BaAuIn2Ge (I4mm) | GGA-PBEsol (remark: without LO-TO splitting) | top optical phonon 190 cm-1
Ag2P2O7 (C2/m, monoclinic) | BLYP | density of states within about 0.4 eV of the Fermi level 0.316 states/eV per atom